Relaxed structures from a DFT study of Zr on Hf's site next to a vacancy of O in HfO2 (Pca21); on the O site with 3 Hf at a mean 2.10 Å

They can include metastable forms, forms that only their symmetry keeps from distorting, and reference structures, such as a clean host or a free molecule. Many lattices were held, and may come from another functional. Learned potentials proposed many of the starting structures, and made any amorphous part.

A supercell with the defect (47 Hf, 95 O and 1 Zr atoms, charge +1, net moment 1 μB), relaxed in HSE06:
143
Lattice="-5.2461 -10.0602 5.0588 -5.2461 5.0301 -10.1176 5.2461 -5.0301 -10.1176" pbc="T T T"
Hf -0.174 -1.178 -17.701
O -1.409 -4.843 -16.439
O -1.405 0.162 -16.425
O -0.705 -2.18 -15.895
Hf -2.445 -6.205 -15.172
Hf 0.178 -3.863 -15.17
Hf -2.446 -1.19 -15.16
O -3.812 -5.209 -13.895
O -1.204 -4.845 -13.907
O -3.84 -0.198 -13.913
O -1.216 0.186 -13.911
O -4.613 -7.877 -13.366
O -1.935 -7.2 -13.359
O 0.709 -2.86 -13.364
O -1.915 -2.167 -13.365
O -4.55 -2.886 -13.349
Hf -0.173 -1.175 -12.651
Hf -2.805 -8.889 -12.642
Hf -5.322 -6.162 -12.589
Hf -0.17 -6.21 -12.64
Hf 2.454 -3.86 -12.647
Hf -2.772 -3.846 -12.634
Hf -2.793 1.173 -12.642
O -4.037 -10.243 -11.384
O -1.42 -9.867 -11.389
O -4.012 -5.201 -11.362
O 1.216 -5.215 -11.379
O -1.4 -4.84 -11.376
O 3.84 -4.843 -11.38
O -4.027 -0.189 -11.384
O -1.4 0.191 -11.382
O -3.352 -7.865 -10.854
O -5.988 -7.23 -10.905
O -0.708 -7.201 -10.831
O -3.321 -2.853 -10.832
O 1.929 -2.864 -10.83
O -5.952 -2.162 -10.83
O -0.696 -2.17 -10.843
O -3.329 2.172 -10.839
Hf -2.451 -11.236 -10.113
Hf -5.081 -8.892 -10.118
Hf 0.172 -8.889 -10.114
Hf -2.437 -6.199 -10.106
Hf 2.793 -6.21 -10.119
Hf 0.18 -3.853 -10.116
Hf -5.069 -3.829 -10.09
Hf -2.441 -1.168 -10.11
Hf -5.07 1.172 -10.113
O -3.843 -10.242 -8.861
O -1.216 -9.872 -8.858
O -6.457 -4.846 -8.858
O -3.831 -0.187 -8.852
O -6.463 0.194 -8.851
O -1.203 0.186 -8.851
O -3.829 -5.212 -8.848
O 1.388 -5.242 -8.848
O -1.2 -4.833 -8.843
O 4.001 -4.797 -8.842
O -1.921 -12.22 -8.293
O -4.541 -7.879 -8.328
O 0.705 -7.898 -8.304
O -7.156 -7.207 -8.326
O -1.915 -7.194 -8.312
O 3.323 -7.184 -8.299
O -4.53 -2.851 -8.298
O 0.802 -2.819 -8.332
O -7.159 -2.173 -8.306
O -1.885 -2.183 -8.313
O -4.54 2.172 -8.304
Hf -0.168 -11.23 -7.587
Hf -2.803 -8.871 -7.607
Hf 2.449 -8.885 -7.579
Hf -5.418 -6.197 -7.582
Hf -0.179 -6.22 -7.581
Hf -8.044 -3.857 -7.582
Hf -2.788 -3.857 -7.574
Zr 2.426 -3.934 -7.559
Hf -5.42 -1.167 -7.579
Hf -0.167 -1.173 -7.583
Hf -2.793 1.175 -7.58
O -4.026 -10.246 -6.337
O 1.207 -10.249 -6.311
O -1.411 -9.844 -6.337
O -9.278 -5.216 -6.326
O -4.03 -5.22 -6.321
O 1.216 -5.22 -6.324
O -1.405 -4.851 -6.317
O -6.656 -4.841 -6.326
O -4.027 -0.19 -6.322
O -1.399 0.186 -6.324
O -0.737 -12.216 -5.758
O -3.335 -7.893 -5.791
O 1.906 -7.899 -5.764
O -5.957 -7.197 -5.779
O -0.701 -7.21 -5.774
O -8.589 -2.856 -5.773
O -3.326 -2.863 -5.771
O 1.911 -2.863 -5.784
O -5.954 -2.172 -5.773
O -0.703 -2.178 -5.787
O -3.324 2.167 -5.774
Hf -2.489 -11.182 -5.151
Hf 0.157 -13.907 -5.066
Hf -5.08 -8.871 -5.052
Hf -7.705 -6.198 -5.054
Hf -2.451 -6.212 -5.054
Hf -5.074 -3.859 -5.053
Hf -2.448 -1.176 -5.053
Hf 0.172 -8.896 -5.038
Hf 0.163 -3.856 -5.039
O -3.813 -10.259 -3.802
O -1.215 -10.04 -3.795
O -9.104 -5.205 -3.797
O -3.838 -5.23 -3.79
O -1.218 -4.859 -3.789
O -6.469 -4.841 -3.796
O -3.833 -0.195 -3.791
O -1.213 0.188 -3.792
O -1.895 -7.25 -3.272
O -4.539 -7.898 -3.244
O -7.165 -7.199 -3.249
O -4.545 -2.867 -3.244
O 0.707 -2.864 -3.247
O -1.911 -2.177 -3.249
Hf -2.798 -8.896 -2.513
Hf -5.422 -6.203 -2.525
Hf -0.168 -6.208 -2.52
Hf -2.798 -3.861 -2.525
Hf -0.17 -1.175 -2.522
O -4.024 -10.253 -1.266
O -1.387 -9.869 -1.268
O -4.034 -5.22 -1.261
O -1.408 -4.845 -1.266
O -3.326 -7.894 -0.721
O -5.951 -7.196 -0.713
O -3.33 -2.86 -0.72
O -0.706 -2.166 -0.707
Hf -2.452 -11.233 0
Hf -5.075 -8.885 0.006
Hf -2.453 -6.201 0.009
O -3.837 -10.248 1.262
O -3.839 -5.222 1.272
O -4.545 -7.889 1.815
